Computed values

## gold dioxide (AuO2) in P4_2/mnm
GGA-PBEsol results
magnetic moment per atom: 0.00 Bohr magnetons per atom

## CaMgIn4Sn2 in P4/mmm
r²SCAN results
magnetic moment per atom: 0.00 Bohr magnetons per atom

## Gd2NF3 in P-4m2
r²SCAN results
magnetic moment per atom: 0.00 Bohr magnetons per atom

## PdPtIn2 in Fm-3m
GGA-PBEsol results
magnetic moment per atom: 0.00 Bohr magnetons per atom